Simulation summary

crystal & case & functional & remark & result \\
\hline
amorphous SiO$_{2}$ film surface with an areal OH density of 4.1/nm² & tricarbonyl(trimethylenemethane)ruthenium adsorbed on a full inhibitor layer of 2,2,6,6-tetramethyl-3,5-heptanedione (enol) (bound by Hthd + OH* → C11H19O2* + H2O; 1.4 per nm²), less one molecule per cell,, 1.45 nm² of surface per supercell & transition-state theory on r2SCAN+rVV10 & not checked against measurements; one patch of a glass that a learned potential made; the slab has a lower form; with estimated vibrations & Arrhenius E$_{a}$ for molecular desorption at 250 °C 0.70 eV; log10(ν$_{des}$ / s⁻¹) for desorption of the intact molecule at 250 °C 17.6; lg(k$_{des}$/s⁻¹), molecular desorption, T = 150 °C 9.2; lg(k$_{des}$/s⁻¹), molecular desorption, T = 250 °C 10.8; lg(k$_{des}$/s⁻¹), molecular desorption, T = 350 °C 11.9 \\
NH$_{2}$/NH-terminated amorphous Si$_{3}$N$_{4}$ (4.3 NH$_{2}$/nm², 4.3 NH/nm²) & tetrakis(tert-butoxo)hafnium adsorbed on a full inhibitor layer of acetylacetone (enol) (bound by Hacac + NH2* → C5H7O2* + NH3; 3.4 per nm²), less one molecule per cell,, 1.16 nm² of surface per supercell & transition-state theory on rev-vdW-DF2//r2SCAN+rVV10 & not checked against measurements; crowded by its periodic images; one patch of a glass that a learned potential made; the slab has a lower form; with estimated vibrations & Arrhenius E$_{a}$ for molecular desorption at 250 °C 1.20 eV; lg(k$_{des}$/s⁻¹), molecular desorption, T = 150 °C 9.7; lg(k$_{des}$/s⁻¹), molecular desorption, T = 250 °C 12.4 \\
W (110), bare & tetrakis(dimethylamido)hafnium adsorbed on a full inhibitor layer of benzenethiol (bound by PhSH → C6H5* + S* + ½ H2; 2.0 per nm²), 1.48 nm² of surface per supercell & transition-state theory on optB88-vdW//r2SCAN+rVV10 & not checked against measurements; with estimated vibrations & Arrhenius E$_{a}$ for molecular desorption at 250 °C 1.01 eV; lg(k$_{des}$/s⁻¹), molecular desorption, T = 150 °C 7.0; lg(k$_{des}$/s⁻¹), molecular desorption, T = 250 °C 9.4; lg(k$_{des}$/s⁻¹), molecular desorption, T = 350 °C 10.9 \\
amorphous Al2O3 with 7.2 OH per nm² & Mo(CO)6 adsorbed on a full inhibitor layer of trichloro(propyl)silane (bound by Si(nPr)Cl3 + H* → SiC3H7Cl2* + HCl; 2.7 per nm²), 1.11 nm² cell & transition-state theory on ωB97M-V//r2SCAN+rVV10 & not checked against measurements; one patch of a glass that a learned potential made; the slab has a lower form; with estimated vibrations & Arrhenius E$_{a}$ for molecular desorption at 250 °C 0.69 eV; lg(k$_{des}$/s⁻¹), molecular desorption, T = 150 °C 8.2; lg(k$_{des}$/s⁻¹), molecular desorption, T = 250 °C 9.8; lg(k$_{des}$/s⁻¹), molecular desorption, T = 350 °C 10.8 \\
ruthenium (0001) surface with an ordered (2×2) oxygen adlayer in hcp hollows at 1/4 monolayer coverage & RuO4 adsorbed, 1.01 nm² of surface per supercell & transition-state theory on optB88-vdW//r2SCAN+rVV10 & not checked against measurements; a lower, reacted state exists & Arrhenius E$_{a}$ for molecular desorption at 250 °C 3.09 eV; lg(k$_{des}$/s⁻¹), molecular desorption, T = 150 °C -19.8; lg(k$_{des}$/s⁻¹), molecular desorption, T = 250 °C -12.7; lg(k$_{des}$/s⁻¹), molecular desorption, T = 350 °C -8.0; lg(k$_{des}$/s⁻¹), molecular desorption, T = 450 °C -4.6 \\
amorphous HfO2 with 6.7 OH per nm² & dichlorobis(cyclopentadienyl)hafnium adsorbed on a full inhibitor layer of bis(dimethylamino)dimethylsilane (bound by SiMe2(NMe2)2 + H* → SiC4H12N* + C2H7N; 1.7 per nm²), less one molecule per cell,, 1.19 nm² cell & transition-state theory on optB88-vdW//r2SCAN+rVV10 & not checked against measurements; one patch of a glass that a learned potential made; with estimated vibrations & Arrhenius E$_{a}$ for molecular desorption at 250 °C 1.44 eV; lg(k$_{des}$/s⁻¹), molecular desorption, T = 150 °C 0.5; lg(k$_{des}$/s⁻¹), molecular desorption, T = 250 °C 3.8; lg(k$_{des}$/s⁻¹), molecular desorption, T = 350 °C 6.0 \\